Calculated properties

## tetragonal Sr4LaSe5 (I4/mmm, No. 139)
DFT-r2SCAN results
total magnetic moment per atom: 0.0 μB per atom

## AlB2-type VB2 (P6/mmm)
r²SCAN, for its lowest face results
E_surf: 2.15 J/m^2
work function Φ: 4.68 eV
experiment: work function = 4.03 eV (298 K)

## hexagonal ReOs (P-6m2, No. 187), compare: elements
RPBE results
GGA-RPBE atomic volume: 14.73 Å3/atom
RPBE enthalpy of formation ΔHf at 0 K: -0.083 eV per atom

## orthorhombic Fe2MoO4 (molybdenum ferrite) (Imma, No. 74)
DFT-r2SCAN results
E_f: -1.6 eV per atom

## 1T-NbTe2 (P-3m1)
r²SCAN+D4 results
E_f: -0.5 eV per atom

## orthorhombic WNiSi(012) surface (Pnma, No. 62), no spin
DFT-r2SCAN results
work function: 4.7 eV

## orthorhombic ZrTi2O (Cmmm, No. 65)
DFT-r2SCAN results
crystallographic density Dx: 5.69 g/cm3
formation energy with respect to competing phases: -29 meV/atom
cohesive energy: 6.03 eV per atom
N(EF): 0.57 per eV per atom

## cubic Ac3Ag3Bi4 (I-43d, No. 220)
DFT-HSE06 results
computed band gap: 0.9 eV

## monoclinic SrLa2WO7 (P21/c, No. 14)
DFT-HSE06 results
computed band gap: 4.5 eV

## MnRhSi (Pnma)
DFT-r2SCAN results
E_f: -0.7 eV per atom

## Hf4Se (I-42d)
DFT-r2SCAN results
V/N: 21 Å3/atom

## rhombohedral RbMn4Se8 (R-3m, No. 166)
DFT-r2SCAN results
crystallographic density Dx: 4.05 g/cm3
formation energy with respect to competing phases: -1 meV/atom
cohesive energy: 3.42 eV per atom
N(EF): 0.41 per eV per atom